When the neutral H interstitial in HfSn4S3Se7 (P3m1) (45-atom simulation cell, with respect to the elemental phases) is calculated with HSE06+D3(BJ) (remark: doubtful: it includes the strain energy of another functional's geometry), the formation energy is 0.92 eV. We ran r²SCAN on a (110)-oriented surface of ordered Hf0.6Zr0.4C (I4/mmm) (9.3 Å slab) and found that its surface energy γ is 1.83 J/m^2.